{"formula": "ScAlN2", "sg": "P3m1", "case": "-0.75% strain applied along the [11-20] axis", "xc": "evGW@r2SCAN", "calculated direct band gap [eV]": 5.130}
{"formula": "BeCa2O3", "sg": "Imm2", "xc": "PBEsol", "calculated direct band gap [eV]": 2.665}
{"formula": "MgCN2", "sg": "R-3m", "case": "-1.6% uniaxial strain along [11-20]", "xc": "r2SCAN", "calculated direct band gap [eV]": 5.255}
{"formula": "YAgF4", "sg": "P4/mmm", "xc": "HSE06", "calculated direct band gap [eV]": 4.793, "median photon energy hν for optical transitions [eV]": 14.11}